Calculated properties

the first transition state in the aqueous cleavage of the Si-H bond of Si-H on the dimer of a nine-atom cage cut from Si(100) and capped with H (a cluster model of silicon) by OH⁻ (3 further explicit waters, etchant at 1 mol/L, associative path; at this point: Si-O forms) was studied in B3LYP-D4/C-PCM, where its d(Si–H) for the bond to the leaving group equals 1.484 angstrom, its modulus of the imaginary frequency ω<sub>i</sub> equals 115 cm-1, its silicon–oxygen separation along the forming bond equals 2.387 angstrom and its forming bond–leaving group bond angle equals 80 °.
Within optB88-vdW//rev-vdW-DF2, the step in which adsorbed CHCHCHCHCHO and adsorbed O react to give adsorbed CHCCHCHCHO and adsorbed OH on Mo(110) (remark: the same calculation in rev-vdW-DF2 missed its lab check) is found to have a transition-state energy relative to the separately adsorbed reactants of 1.76 eV.
Within HSE06 on r2SCAN geometries, an O atom (neighbours Zn at 1.98 Å (which has 5 O), In at 2.19 Å (5 O), In at 2.24 Å (6 O), In at 2.37 Å (6 O); 2.38 Å from the defect) at an O vacancy (charge +2; the missing O was bonded to 2 In and 1 Zn; nearest metals In at 2.1 Å, Zn at 2.2 Å, In at 2.6 Å, In at 3.3 Å and In at 3.4 Å) in amorphous In-Ga-Zn-O (In:Ga:Zn = 10:1:1) (remark: such values missed their lab check; a learned potential made the glass) is found to have a C_Q (e²qQ/h) of ¹⁷O of 3.82 MHz and a quadrupolar asymmetry of 0.82.
electron-impact ion-pair formation from gas-phase SiH<sub>2</sub>ClBr giving SiH<sub>2</sub>Cl⁺ and Br⁻ was studied in PBE0-D3(BJ)//ωB97X-D3(BJ) (remark: not checked against measurements), where its thermochemical onset at 0 K equals 8.63 eV.
the RuF dissociation step (RuF(a) → Ru(a) + F(a)) on Ru(0001) with an existing carbon adlayer of 3.9 atoms/nm² (A = 1.02 nm²) was studied in RPBE//rev-vdW-DF2 (remark: this method puts whole depositions too far uphill; the search may have missed a lower arrangement of the layer), where its reaction energy with each species adsorbed separately equals 1.18 eV.
Within r2SCAN+rVV10, a Sn atom (bonded to 3 N and C) of gaseous (tert-butyl)tris(dimethylamido)tin (Sn(tBu)(NMe2)3) (gas phase, single molecule) is found to have a d<sub>min</sub>(Sn–N) of 2.03 angstrom, a longest Sn–N bond length of 2.04 angstrom and a bond length d(Sn-C) of 2.19 angstrom.
Within rev-vdW-DF2, a 4-atom Bi cluster on the bare AlN(10-10) surface (most stable configuration found, no reaction with the surface) (remark: the same calculation in r2SCAN+rVV10 missed its lab check) is found to have an energy gain per atom on clustering of isolated adatoms (positive if clustering is favourable) of 0.89 eV, an E_(N−1) + E<sub>1</sub> − E<sub>N</sub> (adsorbed clusters and isolated adatom) of 1.49 eV, a binding energy per atom relative to free atoms (positive = bound) of 3.08 eV and a fragmentation energy into adsorbed clusters of 2 and 2 atoms of 0.68 eV.
Within HSE06, an O vacancy with added 2 H near the interface of amorphous HfO2 on amorphous In3GaZn2O8 (2.9 Å into the amorphous In3GaZn2O8 from interface 1) (remark: one site in one model; shallow levels aren't counted; the passivant doesn't stay bonded at the defect; includes a wider rearrangement of the stack) is found to have a lowest-formation-energy charge state with the Fermi level at the valence band edge of amorphous In<sub>3</sub>GaZn<sub>2</sub>O<sub>8</sub> of 4 e and an equilibrium defect charge in the n-type limit, E<sub>F</sub> = E<sub>C</sub> of amorphous In<sub>3</sub>GaZn<sub>2</sub>O<sub>8</sub> of 2 e.
Within scalar-relativistic PBE0, the isolated neutral Al–Se diatomic system (lowest-energy state found, with respect to the isolated atoms) (remark: not checked against measurements) is found to have a potential energy of interaction with the atoms 2 Å apart of -3.495 eV.
Within PBEsol on HSE06 geometries, Si on Ga's site next to a vacancy of In in InGaZnO4 (P2/m) (Ga and Zn ordered in rows, charge -1, spin 1/2, on the In site with 6 O at a mean 2.19 Å, about C1 symmetry, nucleus: In with 6 O at 2.13 to 2.23 Å, 5.1 Å from the atom with the most spin) (remark: the isotropic part lacks core polarization) is found to have an isotropic part of the ¹¹⁵In hyperfine interaction of -9.01 MHz and an anisotropic ¹¹⁵In hyperfine interaction constant b (A∥ = a + 2b) of 0.29 MHz.
Within LAK on r2SCAN geometries, an O atom (bonded to 1 In, 1 Ga and 1 Zn; 3.07 Å from the defect) at an O vacancy holding one H (charge -1; as H on metal; the missing O was bonded to 1 In, 1 Ga and 2 Zn; nearest metals Ga at 1.9 Å, Zn at 2.0 Å, Zn at 2.3 Å, In at 2.9 Å and Zn at 3.5 Å) in amorphous In-Ga-Zn-O (In:Ga:Zn = 1:3:6) (remark: such values missed their lab check; a learned potential made the glass; it may ionize in a larger cell; metals trap two of the electrons, and in HSE06 such forms are almost never as stable as charge +1) is found to have a C_Q (e²qQ/h) of ¹⁷O of 4.27 MHz.
Within LAK with a full core hole on r2SCAN geometries, an O atom (neighbours In at 2.03 Å (which has 5 O), In at 2.19 Å (6 O), In at 2.21 Å (6 O), In at 2.22 Å (5 O); 2.58 Å from the defect) at an O vacancy (charge +2; the missing O was bonded to 4 In; nearest metals In at 1.9 Å, In at 2.3 Å, In at 2.6 Å, In at 2.8 Å and In at 3.0 Å) in amorphous In2O3 (1 eV broadening, energy scale calibrated to ZnO's measured peak) (remark: not checked against measurements; a learned potential made the glass) is found to have a X-ray absorption cross-section σ at O K-edge peak 1 of 2 of 1.10 Mb and an oxygen K-edge photoabsorption cross section at peak 2 of 2 of 1.01 Mb.
Within r2SCAN+rVV10, CH<sub>4</sub> adsorbed on silicon (100)-(2×1) with one NH<sub>2</sub> and one H on every dimer, the NH<sub>2</sub> groups lined up on the same side of the row (associative (non-dissociative) adsorption at 0.85 nm⁻²) is found to have a min. nonbonded d(H···H), adsorbate-surface of 2.35 angstrom and a largest change in d(C–H) from the free to the adsorbed molecule of 0.002 angstrom.
Within ωB97M-V//r2SCAN+rVV10, an inhibitor layer of FC6H4NH2 (bound by FC6H4NH2 + OH* → C6H5NF* + H2O) on amorphous Al<sub>2</sub>O<sub>3</sub> with 7.2 OH/nm² (supercell area of 1.11 nm²) (remark: r2SCAN+rVV10 missed its lab check on layers' densities and losses; one patch of a glass that a learned potential made; the full layer is unfavourable at 200 °C and 100 Pa; the slab has a lower form) is found to have a saturation coverage, until sites run out or further molecules gain over 0.5 eV less than the first of 4.5 molecules per nm².
An F atom (bonded to Ge of the surface; one of 2 alike) of reacted F2 (split into 2 × F (on Ge)) on bare Ge(100), with buckled dimers (p(2×2)) (coverage 0.78 per nm²) was studied in HSE06 ΔSCF on r2SCAN+rVV10 geometries (remark: not checked against measurements; other products may be lower), where its BE(F 1s) − BE(F 1s, F bonded to F in F<sub>2</sub> gas) equals -8.12 eV.
an O vacancy near the monoclinic-HfO<sub>2</sub>(001)/amorphous-SiO<sub>2</sub> interface (5.9 Å into the monoclinic HfO2 from interface 1, total charge +1, reaction: H in the O vacancy → the vacancy + H on a nearby anion) was studied in HISS + transition-state theory with a kT/h prefactor (remark: one path at one site in one model; not checked against measurements), where its common logarithm of the forward rate coefficient in s⁻¹, with zero-point correction, at 125 °C equals -26.7 and its common logarithm of the forward rate coefficient in s⁻¹, with zero-point correction, at 400 °C equals -10.3.
Within HSE06, a Si atom (bonded to 3 N at 1.63 to 1.85 Å and 1 O at 1.69 Å; 1.6 Å from the defect's centre; 4.0 Å into the amorphous Si2N2O from the interface) at an N dangling bond (backed by two Si) (charge -1; 4.5 Å into the amorphous Si2N2O from the interface) in a stack of Si(001)–Si<sub>2</sub>N<sub>2</sub>O interface (remark: one small model of the interface) is found to have a ground-state intrinsic atomic orbital (IAO) charge on the silicon atom of 1.52 e.
Within HSE06-D3(BJ)//r2SCAN+rVV10, the reaction O-SiH2(NEt2)* → O-SiH2(NHEt)* + CH2=CH2 (alkene elimination; following O-H* + SiH2(NEt2)2 → O-SiH2(NEt2)* + HNEt2; the grafted Si is bonded to one O of the surface) on hydroxylated α-cristobalite SiO<sub>2</sub>(101) with 4.9 single silanols per nm² (surface supercell of 1.63 nm²) (remark: not checked against measurements) is found to have a reaction barrier of 2.23 eV and an E<sub>b</sub>,rev referenced to the adsorbed products of 1.32 eV.
Within HSE06 ΔSCF on r2SCAN+rVV10 geometries, a Si atom (bonded to 4 Cl, and to O of the surface) of intact adsorbed SiCl4 on clean (100) surface of MgO (at a coverage of 0.71/nm²) (remark: not checked against measurements; a bond of the surface opens) is found to have a XPS chemical shift of Si 2p3/2 vs. Si bonded to 4 Cl in SiCl<sub>4</sub>(g) of -2.23 eV.
An In atom (bonded to 5 O; 3.25 Å from the defect) at interstitial H (charge +1; as a hydroxyl; nearest metals In at 2.5 Å, In at 2.7 Å, In at 2.8 Å, In at 2.8 Å and In at 2.9 Å) in amorphous In-Zn-O with In:Zn = 5:1 was studied in LAK on r2SCAN geometries (remark: such values missed their lab check, which had only other elements; a learned potential made the glass), where its ¹¹⁵In nuclear quadrupole coupling constant (C_Q) equals -182 MHz.
Within HISS, an interstitial O2 molecule in amorphous In-Ga-Zn oxide (In:Ga:Zn = 1:1:2) (at a site beside a void where it rests at charge 0 as a triplet O2 molecule, with O bonded to no metal, and O bonded to no metal) (remark: a learned potential made the glass; not checked against measurements, and a related check on crystals missed; one site in one model) is found to have a (0/2-) CTL below the CBM of 0.70 eV, a (0/1-) CTL below the CBM of 0.99 eV and a (1-/2-) CTL below the CBM of 0.40 eV.
1T-SnS<sub>2</sub> monolayer, free-standing, with one top-side S point vacancy and one Fe atom (adsorbed state reached from the upper face, periodic substrate layer of 47 atoms) was studied in r2SCAN+rVV10, where its HOMO energy relative to the vacuum level on the atom's side equals -5.81 eV and its ε<sub>LUMO</sub> relative to E<sub>vac</sub> on the atom's side equals -5.32 eV.
Within DD-r2SCAN, a Mn dopant on a Hf site in monoclinic ordered Hf<sub>0.5</sub>Zr<sub>0.5</sub>O<sub>2</sub> (#7) (ordered phase of the alloy, minimum-energy defect configuration at each q) (remark: the supercell may bias an open shell's anisotropy; not checked against measurements) is found to have a formation energy shift per percent of tensile biaxial (001) strain, q = -2, at E<sub>F</sub> = E<sub>V</sub> of -62 meV/% and a linear coefficient of E<sub>f</sub>(ε) for uniaxial stress in the [100] direction, ε > 0 in tension, charge state -2, ε<sub>F</sub> at the VBM of 25 meV/%.
Within PBE0-D3(BJ)//ωB97X-D3(BJ), the vapor-phase elimination of atomic Br from SrBr<sub>2</sub> to give SrBr (remark: not checked against measurements) is found to have a bond dissociation energy at 0 K of 4.24 eV.
Within RPBE//rev-vdW-DF2, the reaction Al(CH3)3* + TiBr4* → Al(CH3)3Br* + TiBr3* on Al-terminated γ-TiAl(110) (remark: this method puts whole depositions too far uphill; may include the slab's own magnetism) is found to have a reaction energy with each species adsorbed separately of 0.12 eV.
The reaction CH3S* → CH3* + S* at a full inhibitor layer of methanethiol (bound by MeSH → CH3S* + ½ H2; 6.2 per nm²) on bare TiN(100) slab (supercell area of 1.78 nm²) was studied in r2SCAN+rVV10, where its net Bader charge of the reacting Ti atom at the TS equals 1.92 e, its net Bader charge of the reacting C atom at the TS equals -0.25 e and its net Bader charge of the reacting S atom at the TS equals -0.63 e.
Si-terminated C54-TiSi<sub>2</sub>(111) with one Ti atom 1.0 Å below the surface replaced by As (off-site relaxation of As, indices for a cell with a < b < c) was studied in BEEF-vdW on rescaled rev-vdW-DF2 geometries (remark: the same calculation in rev-vdW-DF2 missed its lab check on pure metals; the clean surface is partly reconstructed), where its substitution energy of As for Ti (As referenced to gas-phase AsH<sub>3</sub> minus 3/2 H<sub>2</sub>, Ti to solid Ti) equals 1.29 eV and its segregation energy E<sub>seg</sub> with respect to the same type of site at a depth of 4.7 Å (negative if this site is favoured) equals -2.41 eV.
gaseous GeH2(OMe2)⁺ (doublet, cation of: (dimethyl ether)dihydridogermanium) was studied in ωB97X-D3(BJ), where its vibrational zero-point energy equals 2.655 eV.
gaseous Ta(GeH3)Cl4 (name: tetrachloro(germyl)tantalum) was studied in r2SCAN-D4//ωB97X-D3(BJ) (remark: not checked against measurements), where its vertical IP equals 9.26 eV, its adiabatic ionization energy (rearranged cation) equals 8.18 eV, its vertical electron affinity (VEA) equals 1.86 eV, its adiabatic EA equals 2.26 eV and its vertical detachment energy (VDE) of the anion equals 2.60 eV.
orthorhombic Nb<sub>5</sub>Ga<sub>13</sub> (#65) (r2SCAN cell and atomic positions, with b > a > c) was studied in HSE06, where its Sharvin conductance per unit area through the (111) plane equals 0.289 ×10¹⁵ S/m².
An interstitial Ag atom in monoclinic hafnium(IV) oxide (#14) (total spin moment of 0 μB in the +1 charge state and 1 μB in the 0 charge state) was studied in HISS (remark: one charge is never the lowest (negative U); this method missed its lab check), where its (1+/0) CTL above the VBM equals 5.77 eV and its (1+/0) CTL below the CBM equals 0.81 eV.
Within B3LYP-D4/C-PCM, the second transition state in the aqueous cleavage of the Hf-O bond of Hf(OH)3-OY(OH)2(H2O) (a cluster model of doped or mixed HfO2) by HCl (3 further explicit waters, etchant at 1 mol/L, its parts already together, a path on which the metal first binds the new group; at this point: Hf-O breaks) is found to have a d(Hf–O) for the bond to the leaving group of 3.076 angstrom and a modulus of the imaginary frequency ω<sub>i</sub> of 90 cm-1.